DFT results

* GeIrMnRu (F-43m, No. 216): r2SCAN electronic density of states at the Fermi level N(EF) 0.34 per eV per atom
* Ge2NSr2Tc2 (C2/m, No. 12): r2SCAN average interband ε₂ between 800 and 2500 nm 18
* BiCu4Mg (F-43m, No. 216): r2SCAN optical reflectivity R at 450 nm 58 %, optical reflectivity R at 550 nm 63 %, optical reflectivity R at 633 nm 64 %, optical reflectivity R at 650 nm 64 %
* GaIrMg (I4mm, No. 107): r2SCAN interband imaginary permittivity ε″ at 0.5 eV 22, interband imaginary permittivity ε″ at 0.75 eV 15, interband imaginary permittivity ε″ at 1 eV 12, interband imaginary permittivity ε″ at 1.25 eV 11, interband imaginary permittivity ε″ at 1.5 eV 14, interband imaginary permittivity ε″ at 2 eV 21
* Ga3Ni (Cmcm, No. 63): r2SCAN ħω_p 5.92 eV, √⟨v_F²⟩ 8.97 ×10⁵ m/s, product of electrical resistivity ρ and carrier mean free path λ 13.1 ×10⁻¹⁶ Ω m², min. plasma freq. 5.41 eV, maximum plasma frequency 6.56 eV, best-axis ρλ 10.6 ×10⁻¹⁶ Ω m²
* Co13La6Tl (I4/mcm, No. 140): r2SCAN mean Bader effective charge QB of La 1.05 e, mean Bader effective charge QB of Co -0.33 e, mean Bader effective charge QB of Tl -2.01 e
* CaCrO6Si2 (C2/c, No. 15): r2SCAN+U (remark: elastically unstable) elastic stiffness constant C46 20.1 GPa
* Al12FeV (Amm2, No. 38): r2SCAN formation energy -0.1 eV atom⁻¹
* Co3Ga2Zn2 (R-3m, No. 166): r2SCAN ħω_p 3.93 eV, √⟨v_F²⟩ 3.73 ×10⁵ m/s, product of electrical resistivity ρ and carrier mean free path λ 12.5 ×10⁻¹⁶ Ω m², min. plasma freq. 3.55 eV, maximum plasma frequency 4.11 eV, best-axis ρλ 11.7 ×10⁻¹⁶ Ω m²
* C5Co3Y4 (C2/m, No. 12): r2SCAN formation energy -0.3 eV atom⁻¹
* Cu3(SeO3)2I2 (C2/m): r2SCAN+rVV10 shifted to the HSE06 gap computed onset energy in excess of the band gap Eg 0.31 eV, direct-transition absorption onset at α = 10 × 10⁴ cm⁻¹ 2.53 eV, 589 nm absorption coefficient due to k-conserving transitions 0.00 per μm, maximum theoretical PV efficiency for a 0.5-micrometer-thick absorber (direct absorption only) 12.1 %
* RbAgSeO4 (P63): r2SCAN electron band mass 0.49 m₀
* C5H6N4O3 (P21/c): r2SCAN+rVV10 mean Bader effective charge QB of C 1.09 e, mean Bader effective charge QB of H 0.31 e, mean Bader effective charge QB of O -1.01 e, mean Bader effective charge QB of N -1.07 e
* C8H8CuF6N4Sb (P-1, No. 2): r2SCAN+rVV10 computed bandgap 1.8 eV
* Al3Ni12Si (P4/mmm, No. 123): r2SCAN net magnetization 0.2 μ_B/atom
* Ti2WGe2 (P4/mbm): r2SCAN ⟨V_Bader⟩(Ti) 10.2 Å3, ⟨V_Bader⟩(W) 20.5 Å3, ⟨V_Bader⟩(Ge) 18.2 Å3